Computed values

With hybrid DFT (HSE06), we obtain for BaCuAlSi₂ (I4̄m2, no. 119) (+0.8% uniaxial strain along [001]) a calculated VBM–CBM gap of 0.00 eV.